[r2SCAN+rVV10 and r2SCAN] Sr₃Ca₅Te₈ in R3̄m: strongest infrared line = 159 cm-1, strongest infrared line's intensity = 1049 km/mol, total infrared intensity = 3613 km/mol, highest polar longitudinal frequency = 219 cm-1